Calculated properties

Calculations on the YB4 (100) surface (P4/mbm, No. 127) (film thickness 14.2 Å) with GGA-PBE yield a density of states N(E) averaged over approximately EF ± 0.2 eV of 0.223 states/eV per atom.

Calculations on the (11-20) surface of ScAlN2 (P3m1) (5.0 Å film) with HSE06 hybrid DFT yield a calculated minimum direct band gap of 2.753 eV.